| Formula | Space group | System | Functional | Result | experiment |
|---|---|---|---|---|---|
| titanium monosulfide (TiS) | P-6m2 | manganese incorporated on the titanium sublattice, 1 in 18 | r²SCAN | a-axis length 3.276 Å; lattice constant c 3.207 Å; average distance from the dopant site to its 6 nearest neighbors 2.517 Å; change in average atomic volume 0.461 % | - |
| Pt4Ag5 | I4/mmm | Zn substituting for Pt, 1 in 12 | r²SCAN | a-axis length 8.555 Å; lattice constant c 3.986 Å; average distance from the dopant site to its 12 nearest neighbors 2.816 Å; change in average atomic volume -0.408 % | - |
| Ti3InN | Pm-3m | Ca substituting for In, 1 in 8 | r²SCAN | a-axis length 4.201 Å; average distance from the dopant site to its 12 nearest neighbors 3.056 Å; change in average atomic volume 1.464 % | - |
| NiIrBaSi2 | I-4m2 | platinum incorporated on the nickel sublattice, 1 in 5 | r²SCAN | a-axis length 4.002 Å; lattice constant c 12.73 Å; average distance from the dopant site to its 4 nearest neighbors 2.424 Å; change in average atomic volume 1.044 % | - |
| CdZn2SeTe2 | I-4m2 | - | HSE | a-axis length 4.333 Å; lattice constant c 18.48 Å; ρ_calc 5.528 g/cm3; mean nearest-neighbour (NN) spacing 2.618 Å; minimum interatomic distance 2.536 Å | - |
| Li3Ag2Au4 | C2/m | - | r²SCAN | a-axis length 12.06 Å; cell length b 4.000 Å; lattice constant c 6.401 Å; ρ_calc 11.61 g/cm3; mean nearest-neighbour (NN) spacing 2.781 Å; conventional-cell β 108.4 degrees | - |
| ZnAuY2 | P4/mmm | cadmium incorporated on the gold sublattice, 1 in 8 | r²SCAN | a-axis length 3.599 Å; lattice constant c 7.084 Å; average distance from the dopant site to its 8 nearest neighbors 3.170 Å; change in average atomic volume 0.766 % | - |
| RhPtNiAl3 | P4mm | - | r²SCAN | a-axis length 2.940 Å; lattice constant c 9.111 Å | - |
| Ni3Pt2Fe3 | P4mm | - | GGA-PBEsol | a-axis length 3.621 Å; lattice constant c 7.355 Å | - |
| AlIn5As6 | C2 | - | r²SCAN | a-axis length 6.028 Å; cell length b 18.10 Å; lattice constant c 6.032 Å | - |
| Y2IrPt3Al4 | P-4m2 | Ta substituting for Y, 1 in 8 | r²SCAN | a-axis length 4.139 Å; lattice constant c 10.46 Å; change in average atomic volume -0.974 % | - |
| Pb7S5Se2 | I4/mmm | - | GGA-PBEsol | a-axis length 4.218 Å; lattice constant c 41.70 Å | - |
| Al3PdMg3Ge2 | P-62m | arsenic incorporated on the germanium sublattice, 25% As | r²SCAN | a-axis length 6.715 Å; lattice constant c 4.040 Å; average distance from the dopant site to its 9 nearest neighbors 2.815 Å; change in average atomic volume 0.061 % | - |
| wurtzite zinc telluride | - | niobium incorporated on the zinc sublattice, 1 in 18 | r²SCAN | a-axis length 4.340 Å; lattice constant c 7.096 Å; average distance from the dopant site to its 4 nearest neighbors 2.775 Å; change in average atomic volume 1.189 % | - |
| AgIrMo5Ti | Pmm2 | platinum incorporated on the silver sublattice, 1 in 4 | r²SCAN | a-axis length 4.997 Å; cell length b 5.009 Å; lattice constant c 4.975 Å; average distance from the dopant site to its 12 nearest neighbors 2.792 Å; change in average atomic volume -0.318 % | - |
| Hg3Zn12S3As2Se10 | Cm | middle pair | r²SCAN | a-axis length 6.929 Å; cell length b 12.01 Å; lattice constant c 16.88 Å; d_min(As–As) 6.741 Å | - |
| AgRbC2 | P4/mmm | - | HSE | a-axis length 4.553 Å; lattice constant c 5.315 Å; ρ_calc 3.276 g/cm3; mean nearest-neighbour (NN) spacing 1.948 Å; minimum interatomic distance 1.237 Å | - |
| C40 molybdenum disilicide | - | titanium incorporated on the silicon sublattice, 1 in 18 | r²SCAN | a-axis length 4.607 Å; lattice constant c 6.607 Å; average distance from the dopant site to its 10 nearest neighbors 2.656 Å; change in average atomic volume 1.476 % | - |
| Zn3AgAu4Ba2 | C222 | potassium incorporated on the barium sublattice, 1 in 6 | r²SCAN | a-axis length 6.658 Å; cell length b 6.729 Å; lattice constant c 10.27 Å; average distance from the dopant site to its 18 nearest neighbors 3.560 Å; change in average atomic volume -0.657 % | - |
| SnSi6Ge7 | Cm | carbon incorporated on the germanium sublattice (site 7 of 7), 1 in 21 | r²SCAN | a-axis length 17.15 Å; cell length b 3.935 Å; lattice constant c 9.630 Å; average distance from the dopant site to its 4 nearest neighbors 2.011 Å; change in average atomic volume -3.158 % | - |
| BaAuGe | P63/mmc | - | r²SCAN | a-axis length 4.470 Å; lattice constant c 9.780 Å | - |
| Al3Ga4MgBa2 | P-4m2 | - | r²SCAN | a-axis length 4.574 Å; lattice constant c 11.16 Å | - |
| Ag2Cr2SbS6 | C2/m | - | HSE | a-axis length 6.295 Å; cell length b 10.88 Å; lattice constant c 7.641 Å; ρ_calc 4.190 g/cm3; mean nearest-neighbour (NN) spacing 2.390 Å; conventional-cell β 106.3 degrees | - |
| Hf2GeSb | R3m | gallium incorporated on the antimony sublattice, 1 in 13 | r²SCAN | a-axis length 3.917 Å; lattice constant c 19.85 Å; average distance from the dopant site to its 6 nearest neighbors 2.877 Å; change in average atomic volume -0.371 % | - |
| Pd3RhAs8 | R-3 | - | r²SCAN | a-axis length 8.474 Å; lattice constant c 10.45 Å; ρ_calc 7.829 g/cm3; mean nearest-neighbour (NN) spacing 2.443 Å; minimum interatomic distance 2.417 Å | - |
| PdTaTiHf | P4mm | - | r²SCAN | a-axis length 3.230 Å; lattice constant c 6.765 Å | - |
| O1-nickel dioxide | - | boron incorporated on the oxygen sublattice, 1 in 18 | r2SCAN+D3(BJ) | a-axis length 2.805 Å; lattice constant c 4.409 Å; average distance from the dopant site to its 3 nearest neighbors 1.388 Å; change in average atomic volume 3.062 % | - |
| SnIrCa | P31m | - | r²SCAN | a-axis length 7.181 Å; lattice constant c 4.311 Å | - |
| Mo5Ta3 | I4mm | vanadium incorporated on the tantalum sublattice (next to 8 Mo and 6 Ta), 1 in 12 | r²SCAN | a-axis length 4.509 Å; lattice constant c 12.80 Å; average distance from the dopant site to its 14 nearest neighbors 2.941 Å; change in average atomic volume -0.822 % | - |
| Al3Cu4 | R3m | - | r²SCAN | a-axis length 2.721 Å; lattice constant c 43.11 Å; ρ_calc 6.041 g/cm3; mean nearest-neighbour (NN) spacing 2.543 Å; minimum interatomic distance 2.518 Å | Al3Cu4 (ζ): density 5.6 g/cm³ |
| Pd3IrGe2Si2 | Pm | arsenic incorporated on the germanium sublattice (site 2 of 2), 25% As | r²SCAN | a-axis length 5.597 Å; cell length b 3.565 Å; lattice constant c 6.180 Å; average distance from the dopant site to its 8 nearest neighbors 2.665 Å; change in average atomic volume 0.782 % | - |
| Ti2PbCaO6 | P4mm | - | r²SCAN | a-axis length 3.846 Å | - |